DFT results

| Formula | Space group | System | measured | Functional | Result |
|---|---|---|---|---|---|
| La2Ni9Al | Cmmm | - | - | DFT-PBE | length of lattice vector a 5.043 Å; unit-cell parameter b 8.607 Å; unit-cell parameter c 8.035 Å |
| Gd2HfRh5B2 | P4/mbm | - | - | PBE+U | length of lattice vector a 9.717 Å; unit-cell parameter c 3.260 Å |
| GeSiN₂O | Cc | (001) plane strained biaxially by -3% | - | DFT-PBE | length of lattice vector a 8.934 Å; unit-cell parameter b 5.514 Å; unit-cell parameter c 5.056 Å; density 3.860 g/cc; mean nearest-neighbour (NN) spacing 1.698 Å; shortest O–neighbor distance in the first coordination shell 1.631 Å |
| cubic ZrO2 | Fm-3m | - | a = 5.08 Å (fluorite), density 5.89 g/cm³ (cubic, single crystal) | DFT-PBE | length of lattice vector a 5.117 Å; density 6.110 g/cc; mean nearest-neighbour (NN) spacing 2.216 Å; shortest Zr nearest-neighbor distance 2.216 Å |
| rhombohedral LaGaO₃ | R-3c | (0001) plane strained biaxially by +1.2% | unstrained LaGaO3 (high-temperature, LaAlO3 type, R-3c): a = 5.579, c = 13.54 Å (high-temperature phase, hexagonal axes); unstrained LaGaO3 (perovskite, Pnma): density 7.208 g/cm³ (from unit-cell volume) | DFT-PBE | length of lattice vector a 5.662 Å; unit-cell parameter c 13.36 Å; density 6.893 g/cc; mean nearest-neighbour (NN) spacing 2.100 Å; shortest La–neighbor distance in the first coordination shell 2.425 Å; maximum first-shell bond length around lanthanum 2.425 Å |
| ordered W₀.₂₅Mo₀.₇₅S₀.₅Se₁.₅ | Cm | (100) plane strained biaxially by -4.5% | - | r²SCAN+D3(BJ) | length of lattice vector a 26.87 Å; unit-cell parameter b 3.119 Å; unit-cell parameter c 5.400 Å; density 7.551 g/cc; mean nearest-neighbour (NN) spacing 2.436 Å; shortest S–neighbor distance in the first coordination shell 2.372 Å |
| Cd₂MgS₂Se | P3m1 | - | - | DFT-PBEsol | length of lattice vector a 4.143 Å; unit-cell parameter c 10.16 Å; density 4.313 g/cc; mean nearest-neighbour (NN) spacing 2.520 Å |
| Al₂NCl | P3m1 | pressurized to 8 GPa | - | rVV10 | length of lattice vector a 3.103 Å; unit-cell parameter c 29.97 Å; density 2.749 g/cc; mean nearest-neighbour (NN) spacing 2.149 Å; shortest Cl–neighbor distance in the first coordination shell 2.489 Å; maximum first-shell bond length around chlorine 2.528 Å |